Simulation summary

Task: estimate the GGA-PBEsol result for N incorporated on the O sublattice (N<sub>O</sub>) in corundum-type Ga<sub>2</sub>O<sub>3</sub> (charge +5, N relaxed off the site, like an interstitial beside a vacancy) (remark: its small supercell probably lowers the symmetry).
Answer: N–O distance for the 2 nearest O atoms among the neighbors of N and of its initial site 1.28 angstrom, N–O stretching force constant for the 2 nearest O atoms among the neighbors of N and of its initial site 35.1 eV/Å², N–Ga distance for the 2 nearest Ga atoms among the neighbors of N and of its initial site 2.85 angstrom, N–Ga stretching force constant for the 2 nearest Ga atoms among the neighbors of N and of its initial site 0.2 eV/Å², distance r(N–Ga) to the 3rd–4th nearest Ga (counting atoms neighbouring N or its initial position) 3.22 angstrom and stretching constant k(N–Ga) for the 3rd–4th nearest Ga among atoms neighboring N or its starting site 0.5 eV/Å²